First-principles data

r2SCAN+rVV10//rev-vdW-DF2 gives the reaction Ru(C2H5)Cp(CO)2* → Ru(CH3CH)Cp(CO)2* + H* on Ru(10-15) precovered with 11.8 H per nm² (surface cell area 1.69 nm²) (remark: the same calculation in rev-vdW-DF2 missed its lab check on clean surfaces' barriers; it binds differently on the clean surface; the top lies below the separated reactants or products) a ΔE_a,app (covered − clean), with gas-phase reference states of 0.67 eV.
RPBE//rev-vdW-DF2 gives the reaction Sc(Me-amd)Cp2* → Sc(CH3NC(CH3)NCH2)Cp2* + H* on Al/Sc-terminated Al3Sc(111) precovered with 15.3 Al per nm² (2.03 nm² cell, Me-amd: N,N'-dimethylacetamidinate) (remark: the surface itself rearranges; the layer rearranges into a higher form than its reference, and a lower one may exist; the clean surface was searched harder than the layer; only an estimate, as no saddle converged) a ΔE_a,app (covered − clean), with gas-phase reference states of 0.38 eV.
rev-vdW-DF2 gives H2O2* dissociation to OOH* + H* on CO/Rh(111) with 9.9 CO species/nm² (surface cell area 1.01 nm²) (remark: this method missed its lab check on clean surfaces' barriers; the clean surface's value is doubtful) a ΔE_a,app (covered − clean), with gas-phase reference states of 0.51 eV.
r2SCAN+rVV10//rev-vdW-DF2 gives the reaction Ir(CH2CHCHCH2)(Cp)* + O* → Ir(CH2CHCCH2)(Cp)* + OH* on Ir(211) precovered with 7.7 O per nm² (surface cell area 1.82 nm²) (remark: the same calculation in rev-vdW-DF2 missed its lab check on clean surfaces' barriers; the clean surface's cell may differ in width) a ΔE_a,app (covered − clean), with gas-phase reference states of 2.77 eV.
rev-vdW-DF2 predicts that the reaction of adsorbed MoO2I2 with adsorbed H to give adsorbed MoO2I and adsorbed HI on Mo(321) pre-covered with 10.8 H atoms per nm² (surface cell area 1.11 nm²) (remark: this method missed its lab check on clean surfaces' barriers; the layer rearranges into a higher form than its reference, and a lower one may exist; the path's real top is probably higher; only an estimate, as no saddle converged; the clean surface's value is doubtful) has a ΔE_a,app (covered − clean), with gas-phase reference states of 2.19 eV.
RPBE//rev-vdW-DF2 gives the reaction AlH(CH3)2* → AlH(CH3)* + CH3* on Al-terminated θ-CuAl2(001) precovered with 1.1 iPr-amd per nm² (1.83 nm² cell, iPr-amd: N,N'-diisopropylacetamidinate) (remark: the clean surface's cell may differ in width) a ΔE_a,app (covered − clean), with gas-phase reference states of 0.36 eV.
r2SCAN+rVV10//rev-vdW-DF2 predicts that the splitting of surface-bound SiHCl3 into surface-bound SiCl3 and H on the Co/Si-terminated (100) face of CoSi already carrying 13.7 adsorbed silicon atoms per square nanometer (surface cell area 1.17 nm²) (remark: the same calculation in rev-vdW-DF2 missed its lab check on clean surfaces' barriers; the slab's lower magnetic state isn't used; it binds differently on the clean surface; the clean surface's value is doubtful) has a ΔE_a,app (covered − clean), with gas-phase reference states of 1.65 eV.
r2SCAN+rVV10//rev-vdW-DF2 gives the reaction Ru(acac)2(CO)2* → Ru(acac)(CO)2* + acac* on Al-terminated RuAl(100) precovered with 11.2 H per nm² (1.61 nm² cell, acac: acetylacetonate) (remark: the same calculation in rev-vdW-DF2 missed its lab check on clean surfaces' barriers; the clean surface was searched harder than the layer; the saddle is mainly another motion than the bond's breaking; it binds differently on the clean surface) a ΔE_a,app (covered − clean), with gas-phase reference states of -1.41 eV.
r2SCAN+rVV10//rev-vdW-DF2 gives Ti(C6H6)2* splitting into Ti(C6H6)* and C6H6* on the (111) facet of C54-TiSi2, Si-terminated, with 5.5 I per nm² preadsorbed (surface cell area 1.82 nm²) (remark: the same calculation in rev-vdW-DF2 missed its lab check on clean surfaces' barriers; DFT didn't follow the whole path; it binds differently on the clean surface; the clean surface's value is doubtful) a ΔE_a,app (covered − clean), with gas-phase reference states of -0.71 eV.
rev-vdW-DF2 predicts that the reaction SiH3N(CH3)2* → SiH2N(CH3)2* + H* on Ni/Si-terminated NiSi(111) precovered with 2.6 PF3 per nm² (1.16 nm² cell) (remark: this method missed its lab check on clean surfaces' barriers; the saddle has no imaginary mode on a rigid slab; the layer rearranges into a higher form than its reference, and a lower one may exist; it binds differently on the clean surface; the clean surface's value is doubtful) has a ΔE_a,app (covered − clean), with gas-phase reference states of 0.38 eV.
RPBE//rev-vdW-DF2 gives Cl elimination from adsorbed IrCl(CO)3 to adsorbed Ir(CO)3 on Si-terminated IrSi(011) (lattice axes b < a < c) carrying 7.6 I/nm² (surface cell area 1.57 nm²) (remark: the saddle has no imaginary mode on a rigid slab; the layer rearranges into a higher form than its reference, and a lower one may exist; it binds differently on the clean surface) a ΔE_a,app (covered − clean), with gas-phase reference states of 4.93 eV.
rev-vdW-DF2 predicts that the reaction AlCl3F* → AlCl3* + F* on Al-terminated Al3Ta(110) precovered with 8.6 F per nm² (1.4 nm² cell) (remark: this method missed its lab check on clean surfaces' barriers; the surface itself rearranges; only an estimate, as no saddle converged; it binds differently on the clean surface) has a ΔE_a,app (covered − clean), with gas-phase reference states of 2.05 eV.